Ir (space group Fm-3m), Fe on Ir's site at the 1/2⟨110⟩ 60° dislocation, Burgers vector 1/2⟨110⟩, line along ⟨110⟩, glide plane (111), one defect per 8.1 Å of line / PBEsol / distance from Fe to its nearest atom (in the bulk): 2.68 Å / Löwdin charge of Fe (in the bulk): 0.45 e / Hirshfeld moment of Fe (in the bulk): 2.30 μB
ZrO<sub>2</sub> (space group Pca2<sub>1</sub>), vanadium substitutional on Zr / HSE06 / distance from the V atom to its nearest neighbour, O (charge -2): 2.10 Å / displacement of the V atom from the lattice site (charge -2): 0.27 Å
non-crystalline In–Ga–Zn oxide with [In]:[Ga]:[Zn] = 5:1:3, O atom (bonded to 2 In and 2 Zn at 1.91 to 2.35 Å), quenched sample no. 1, free of defects / HSE06 on r2SCAN geometries (remark: such values missed their lab check; a learned potential made the glass) / quadrupole coupling C_Q of ¹⁷O: 3.75 MHz
IrAl<sub>3</sub> (space group P6<sub>3</sub>/mmc), off-center Cl on Al's site, 2b sublattice of Al / RPBE + defect scattering theory (remark: not checked against measurements; the lattice has imaginary phonons in one or more functionals) / residual resistivity in the dilute limit (averaged over directions): 88.1 μΩ cm per at.%
α-Si<sub>3</sub>N<sub>4</sub>, Au interstitial defect (Au<sub>i</sub>) / G₀W₀@r2SCAN + r2SCAN relaxation energies (remark: a lower state may be missing; spin-orbit coupling matters here, and is left out; less sure for a partly filled d or f shell; the host's gap may be too narrow; not converged with the cell's size; not checked against measurements) / transition level above valence band (+1/0): 3.85 eV / transition level above valence band (0/-1): 4.12 eV
O in place of one Ti atom 0.8 Å below the Si/Ti-terminated TiSi(210) surface, axes b < c < a, O relaxes off the site / rev-vdW-DF2 (remark: this method missed its lab check on pure metals; metastable, as the impurity lies over 1 eV lower away from the site) / substitution energy (O taken from gaseous H2O minus H2, Ti returned to solid Ti): 2.19 eV / segregation energy (from the like site 5.1 Å deep, negative if this site is favored): -0.97 eV
clean Cu<sub>2</sub>O(111), ordered monolayer of the phosphonic acid C12H24F3O3P (R-PO(OH)2 → RPO3H* + H*, R = 12,12,12-trifluorododecyl, H* on a surface anion), 3.23 × 10¹⁴ molecules/cm², 1 per cell / rev-vdW-DF2 (remark: not checked against measurements; a non-stoichiometric surface may be more stable; includes a rearrangement of the surface) / reaction energy per molecule (from the uncoated surface and the gas, negative if favourable): -3.13 eV / reaction energy per area (from the uncoated surface and the gas, negative if favourable): -10.1 eV/nm²
H atom loss from gas-phase AlH<sub>3</sub>⁻ to give AlH<sub>2</sub>⁻ / ωB97M-V//ωB97X-D3(BJ) (remark: not checked against measurements) / dissociation energy at 0 K: 2.79 eV
non-crystalline SiO<sub>2</sub> with 4.1 surface OH groups per square nanometer, reaction nPrCOOH → C4H7O2* + H* (by O-H scission, opening one of the surface's Si-O bonds; nPrCOOH = butanoic acid), supercell area 1.45 nm², p<sub>gas</sub> = 10 Pa / transition-state theory on r2SCAN+rVV10 (remark: this method missed its lab check on sticking probabilities; one patch of a glass that a learned potential made; the product can fall back, so it assumes a further step that takes 1 s; the slab has a lower form; with estimated vibrations) / log10 of the net rate per site in s⁻¹, ignoring competing reactions (150 °C): -5.3 / log10 of the net rate per site in s⁻¹, ignoring competing reactions (250 °C): -6.6 / log10 of the net rate per site in s⁻¹, ignoring competing reactions (350 °C): -7.9 / log10 of the net rate per site in s⁻¹, ignoring competing reactions (450 °C): -8.9
gas-phase DEA reaction e⁻ + MnBr → Mn + Br⁻ / PBE0-D3(BJ)//ωB97X-D3(BJ) (remark: not checked against measurements) / thermochemical threshold energy at 0 K: -0.07 eV
gas-phase dissociative electron attachment e⁻ + PH2(NMe2) → PH2 + NMe2⁻ / CCSD(T)//ωB97X-D3(BJ) (remark: not checked against measurements) / thermochemical threshold energy at 0 K: 2.29 eV
wurtzite Al0.67Sc0.33N with Ti on 4.17% of the cation sites and C on 4.17% of the anion sites, stress-free, one quasi-random Al30Sc16Ti2C2N46 cell / r2SCAN+rVV10 / mean Born effective charge of N (perpendicular to c): -2.80 e / mean Born effective charge of N (along c): -2.98 e / mean Born effective charge of C (perpendicular to c): -2.94 e / mean Born effective charge of C (along c): -3.06 e